Ta4MoSe10 (Cm), Nb on the Ta site (NbTa) (site 3 of 4), 1 out of 12
functional: r²SCAN
remark: doubtful: it includes the strain energy of another functional's geometry
substitutional energy: -0.19 eV